Simulation summary

Q: What does r²SCAN give for scheelite-type yttrium tantalate?
A: The median optical transition energy is 9.259 eV.

Q: What does HSE06+D3(BJ) give for SbAs5S3Se6 (Cm)?
A: The median optical transition energy is 2.861 eV.